Simulation summary

[r²SCAN] In₂YLa (No. 123): average interband contribution to Im(ε) in the 800–2500 nm range = 35
[r²SCAN] Rh₆Zr₅Sc (No. 65): density of states at the Fermi level = 0.88 per eV per atom
[r²SCAN] CuRhNb₂ (No. 123): wavelength of the reflectance dip = 440 nm, reflectance at the dip = 51 %
[r2SCAN+rVV10] C₁₈H₁₆AuCl₂N₂P (No. 2): closest Au–P contact distance = 2.22 Å, closest Au–Cl contact distance = 2.32 Å
[r²SCAN] CaMg9Au3 (C2/m): hyperbolic bandwidth = 0.00 eV, average interband contribution to Im(ε) in the 800–2500 nm range = 51
[r²SCAN] Co₆TiGe₆ (No. 191): abs(C_Q) for Co = 17.8 MHz, position of the highest-frequency peak in the cobalt NQR spectrum = 3.71 MHz
[r2SCAN+rVV10] C₁₃H₁₄N₆O₂ (No. 2): electron effective mass along an axis tilted 15 degrees from [11̄0] = 3.4 m_e, electron effective mass along an axis tilted 15 degrees from [110] = 4.7 m_e, electron effective mass m_e* at 11° from c = 16 m_e
[r²SCAN] LaPt (Pnma): unscreened Drude plasma frequency ħω_p = 3.69 eV, minimum unscreened plasma energy over polarizations = 3.09 eV, lowest plasmon frequency = 11.62 eV, solar absorptance of an opaque sample = 47 %, T_lum (film thickness 10 nm) = 28 %, hyperbolic bandwidth = 0.00 eV